Simulation summary

Sc4GaC2Sb (P-6m2) was studied in GGA-PBEsol, where its single-crystal elastic constant C44 equals 56.78 GPa, its Poisson's ratio νH in the Hill approximation equals 0.241, its longitudinal wave speed cL in a polycrystal equals 6.187 km/s, its polycrystalline shear wave velocity equals 3.613 km/s and its Debye characteristic temperature from elastic data equals 462.8 K.
ScCo4Zn (F-43m) (+3% uniaxial strain along [111]) was studied in PBEsol+DMFT, where its long-time d-shell moment in the paramagnet (maximum over sites) equals 0.595 μ_B, its largest instantaneous d-shell magnetic moment equals 1.519 μ_B and its QP mass enhancement equals 2.003.
SrCr2C2 (I4/mmm) was studied in HSE, where its theoretical energy gap equals 0.0 eV.
Cu2Bi2O2SSe (P4mm) was studied in r2SCAN+D3(BJ) (remark: doubtful), where its lowest zone-center optical phonon frequency (negative if imaginary) equals 48.52 cm^-1.
monoclinic InNbO4 was studied in evGW0@r2SCAN, where its theoretical energy gap equals 5.1 eV.
LiY2O3H (Immm) was studied in GGA-PBEsol, where its me* equals 0.50 m0.
Within GGA-PBEsol, Cd2SnSiBi4 (I-42m) is found to have a single-crystal elastic constant C33 of 49.02 GPa, a single-crystal elastic constant C44 of 12.19 GPa, a Poisson's ratio νH in the Hill approximation of 0.389, a longitudinal wave speed cL in a polycrystal of 2.701 km/s, a polycrystalline shear wave velocity of 1.152 km/s and a Debye characteristic temperature from elastic data of 118.2 K.
KGeTaO5 (C2/c) was studied in r²SCAN, where its ρ equals 5.639 g cm⁻³, its mean NN distance equals 1.902 angstrom, its lattice parameter a equals 7.045 angstrom, its unit-cell parameter b equals 9.208 angstrom, its length of lattice vector c equals 7.497 angstrom and its conventional unit cell angle β equals 115.5 degrees.
Ta2W4Ti (R-3m) was studied in GGA-PBEsol, where its theoretical energy gap equals 0.0 eV.
Ga4PAs2Sb (R3m) was studied in r²SCAN, where its ρ equals 5.123 g cm⁻³, its mean NN distance equals 2.444 angstrom, its lattice parameter a equals 4.052 angstrom, its length of lattice vector c equals 39.77 angstrom and its mean distance between the gallium site and the 4 closest atoms equals 2.484 angstrom.
Within MS0, AgCu2AuSn2 (I4mm) is found to have a theoretical energy gap of 0.0 eV.
Within LAK, HgZnSeTe (P3m1) (remark: doubtful: it includes the strain energy of another functional's geometry) is found to have an E_f of -0.3 eV per atom.